Compound	Symmetry	Functional	Magnetization M [μB/atom]
orthorhombic Ba<sub>3</sub>Hf<sub>4</sub>O<sub>11</sub>	Cmmm	DFT-PBE	0.00
rhombohedral CoCrO<sub>3</sub>	R3c	r²SCAN+rVV10	0.60
cubic TiMnRh<sub>2</sub>	Fm-3m	DFT-r2SCAN	1.23
monoclinic RaTe<sub>2</sub>	C2/c	DFT-r2SCAN	0.00
monoclinic CdPdF<sub>4</sub>	P2<sub>1</sub>/c	DFT-r2SCAN	0.00
trigonal PdTcCl<sub>6</sub>	P-31c	r²SCAN+rVV10	0.00
K2Ti(BO3)2	P-3m1	r²SCAN+rVV10	0.00
trigonal ordered KW<sub>1.5</sub>Mo<sub>1.5</sub>Se<sub>3</sub>	P31m	r²SCAN+rVV10	0.00